Computed values

With r²SCAN, we obtain for orthorhombic FeMn4Ge (Cmmm) an atomic volume of 13.3 Å3/atom. Calculations on tetragonal Pt8Hf (I4/mmm) with r²SCAN yield a bulk modulus B0 of 259 GPa. Calculations on Zn_i in tetragonal Ga2InAg3Se6 (I-4) with the study of a defect in DD-RSH-CAM (with r²SCAN+rVV10's lattice and size correction) yield a DD-RSH-CAM donor ionization energy of 0.17 eV and a depth of the deepest CTL from the closest band edge (DD-RSH-CAM functional) of 0.17 eV. Calculations on brannerite-type V2MnO6 (C2/m) with r²SCAN+rVV10 yield a bulk modulus B0 of 105 GPa. Calculations on rhombohedral NaAsF6 (R-3) with r²SCAN+rVV10 yield an atomic volume of 12.7 Å3/atom. With r²SCAN, we obtain for orthorhombic Pd4RbSe2 (Cmmm) a magnetic moment per atom of 0.00 μ_B/atom. Calculations on orthorhombic GaCuPd3 (Cmmm) with r²SCAN yield a heat of formation of -0.40 eV/atom. With r²SCAN, we obtain for tetragonal Hf5ScSi4 (P4/m) a crystallographic density Dx of 9.64 g/cc, a ΔE vs. competing phases of 26 meV/atom, a cohesion energy of 6.26 eV/atom and an electronic DOS g(EF) of 0.62 per eV per atom.